(0001)-oriented BiCuSr surface in #194
functional: r2SCAN+rVV10
surface energy: 0.98 J m-2

(110)-oriented Ac4Sb3 surface in #220
functional: r2SCAN
surface energy: 0.77 J m-2

(110)-oriented costibite CoSbS surface in #31, spin-paired calculation
functional: r2SCAN+rVV10
surface energy: 0.99 J m-2

Mg3Ti2O5 in P-3m1, (10-12) surface
functional: r2SCAN
surface energy: 1.40 J m-2

(001)-oriented Tl2NaF4 surface in #12
functional: r2SCAN+rVV10
surface energy: 0.41 J m-2

(111)-oriented CoFePr2Si6 surface in #99, spin-paired calculation
functional: r2SCAN
surface energy: 1.46 J m-2

(001)-oriented IrLaSi surface in #129
functional: r2SCAN
surface energy: 0.40 J m-2

(110)-oriented Bi2Pt3Se2 surface in #199
functional: r2SCAN
surface energy: 0.55 J m-2

(111)-oriented Pd2LaNa surface in #225
functional: r2SCAN
surface energy: 0.71 J m-2

(001)-oriented Ru2LiCsAs2 surface in #99
functional: r2SCAN+rVV10
surface energy: 0.23 J m-2

BaSrPt2 in Pmmn, (001) surface
functional: r2SCAN+rVV10
surface energy: 0.48 J m-2

(010)-oriented Ni4CsH2Se2 surface in #65, different surface termination, without spin polarization
functional: PBE
surface energy: 0.53 J m-2

ThIrSn3 in I4mm, (110) surface
functional: r2SCAN+rVV10
surface energy: 0.77 J m-2

(100)-oriented SnGa2InAu2 surface in #42
functional: r2SCAN+rVV10
surface energy: 0.63 J m-2

(111)-oriented L12 Pt3Y surface
functional: PBE
surface energy: 1.53 J m-2

AlB2N3 in P-62m, (0001) surface
functional: r2SCAN+D4
surface energy: 0.11 J m-2